First-principles data

| crystal | system | theory | remark | result |
|---|---|---|---|---|
| formation of PtO(PF3)3 and N2 from Pt(PF3)3 and N2O by gas-phase O-atom transfer | - | ωB97X-D3(BJ) | a species has a lower, rearranged form; a species is a high-lying triplet, not what would really form | Pt-O distance (new bond, first product) 1.95 angstrom; Mayer bond index for the Pt-O bond formed in the first product 0.98; Hirshfeld atomic charge of platinum in product 1 0.12 e |
| the transition state of the gas-phase ligand exchange Pt(acac)2 + SiH(CH3)3 → PtH(acac) + Si(CH3)3(OC(CH3)(CHC(CH3)(O))) | singlet path, step 1 of 2; acac: acetylacetonate | ωB97X-D3(BJ) | - | Pt-O bond length (bond that breaks during the reaction) 1.99 angstrom; Pt-O Mayer bond order (bond broken by the reaction) 0.78; Si-H bond length (bond that breaks during the reaction) 1.52 angstrom; Si-H Mayer bond order (bond broken by the reaction) 0.70; platinum–hydrogen distance for the bond that the reaction forms 1.86 angstrom; Pt-H Mayer bond order (bond formed by the reaction) 0.27 |